{"compound": "rhombohedral KGdTeSe", "space_group": "R3m", "method": "r2SCAN+rVV10 shifted to the HSE06 gap", "n_∞": 2.43, "high-frequency dielectric constant": 5.92, "refractive index n (λ = 589 nm)": 2.71, "Δn(λ → ∞)": 0.170, "birefringence at 589 nm": 0.338, "threshold energy for direct absorption of 1 per micrometer [eV]": 2.41}